{"compound": "A15 RhCr3", "space_group": "Pm-3n", "system": "lutetium-on-rhodium substitution, 12.5% Lu", "method": "DFT (PBEsol)", "remark": "doubtful", "net spin moment of the cell [μB]": 1.597}
{"compound": "Ta2TiHfSi2", "space_group": "Fmm2", "method": "PET-OMAD-S (machine-learned potential)", "volume [Å³ per atom]": 16.9}
{"compound": "Hf3TiS8", "space_group": "R-3m", "system": "Nb substituting for Hf, 1 in 12", "method": "r²SCAN+D3(BJ)", "theoretical widest gap near the Fermi level [eV]": 0.674, "theoretical gap between filled and empty levels [eV]": 0.000}
{"compound": "WLa2N4", "space_group": "Fddd", "method": "DFT (PBEsol)", "remark": "without LO-TO splitting", "top optical phonon [cm⁻¹]": 899}
{"compound": "UBa2Na2O2S4", "space_group": "P-1", "system": "neutral barium self-interstitial, 44-atom cell, from the pure elements", "method": "PET-OMat-S (machine-learned potential)", "defect formation energy [eV]": -1.89}
{"compound": "FeRu2Nb (110)", "space_group": "P4/mmm", "system": "8.8 Å film", "method": "LDA (VWN)", "remark": "doubtful: it includes the strain energy of another functional's geometry", "surface energy [J/m²]": 2.61}
{"compound": "Ga4Cu4Sr (101)", "space_group": "I4/m", "system": "7.9 Å film", "method": "HISS", "work function [eV]": 4.42}
{"compound": "SrInP", "space_group": "Pnma", "system": "(100) surface, 14.8 Å film", "method": "DFT (r2SCAN)", "mean distance to the nearest neighbour [Å]": 2.691, "distance between the film's outermost nuclei [Å]": 13.24, "shortest distance between two atoms [Å]": 2.442}